DFT results

## alpha-Al2O3 (space group R-3c), Hf on Al's site next to La on Al's site, in its lowest form at each charge
DD-r2SCAN results
remark: the supercell may bias an open shell's anisotropy; not checked against measurements
lowest eigenvalue of the elastic dipole tensor in charge state 0 (positive for lattice expansion): 34.2 eV
middle principal value of the elastic dipole tensor P_ij at q = 0 (positive = expands the crystal): 62.0 eV
largest eigenvalue of the defect force-dipole tensor at charge 0 (positive when the defect expands the lattice): 62.0 eV

## diamond cubic elemental silicon (space group Fd3̄m), defect pair of a substitutional Sb impurity and a substitutional Pt impurity, most stable geometry for each charge state
HSE06 hybrid DFT results
remark: the spin is unsure
lowest principal value of the elastic dipole tensor for q = -1, E_F = E_VBM (positive = expansive): -3.5 eV
intermediate principal value of the elastic dipole tensor (positive = expansive) for charge state -1, Fermi level at the VBM: 10.9 eV
largest principal elastic dipole component, q = -1, Fermi level referenced to and set at the VBM (positive sign for lattice dilation): 11.4 eV